calcium copper silicide Ca₃Cu₇Si₄ [C2/m] by DFT (r2SCAN) -> average Bader charge of Ca 1.38 e, average Bader charge of Cu -0.34 e, average Bader charge of Si -0.44 e
cesium neptunium fluoride CsNp₂F₈ [C2/m] by r2SCAN+U -> average Bader charge of Cs 0.94 e, average Bader charge of Np 2.66 e, average Bader charge of F -0.78 e
RuPdAl₂ intermetallic [P4/mmm] by DFT (r2SCAN) -> average Bader charge of Ru -2.24 e, average Bader charge of Pd -1.78 e, average Bader charge of Al 2.01 e
F1 La1 O3 Se1 [P-1] by DFT (r2SCAN) -> average Bader charge of La 2.32 e, average Bader charge of Se 2.09 e, average Bader charge of O -1.20 e, average Bader charge of F -0.80 e
B4 Fe1 O7 [P2₁/m] by r2SCAN+U -> average Bader charge of Fe 1.53 e, average Bader charge of B 2.44 e, average Bader charge of O -1.61 e
potassium fluorotitanate (K₂TiF₆) [Fm-3m] by DFT (r2SCAN) -> average Bader charge of K 0.92 e, average Bader charge of Ti 2.51 e, average Bader charge of F -0.72 e
barium nickel bismuth nitride Ba₂NiBiN [P4/mmm] by r2SCAN+rVV10 -> average Bader charge of Ba 1.25 e, average Bader charge of Ni 0.15 e, average Bader charge of Bi -1.28 e, average Bader charge of N -1.38 e
TaP2NCl12 [C2/c] by r2SCAN+rVV10 -> average Bader charge of Ta 2.63 e, average Bader charge of P 3.21 e, average Bader charge of N -2.12 e, average Bader charge of Cl -0.58 e
YV2Co2 [I4/mmm] by DFT (r2SCAN) -> average Bader charge of Y 1.63 e, average Bader charge of V 0.69 e, average Bader charge of Co -1.51 e
LiTaTeO6 [R3] by DFT (r2SCAN) -> average Bader charge of Li 0.91 e, average Bader charge of Ta 3.09 e, average Bader charge of Te 3.58 e, average Bader charge of O -1.26 e
bismuth iron oxide Bi₃FeO₆ [Cmc2₁] by r2SCAN+U -> average Bader charge of Bi 1.95 e, average Bader charge of Fe 1.75 e, average Bader charge of O -1.27 e
Sm₈CoGa₃ intermetallic [P6₃mc] by DFT (r2SCAN) -> average Bader charge of Sm 1.02 e, average Bader charge of Co -2.21 e, average Bader charge of Ga -1.98 e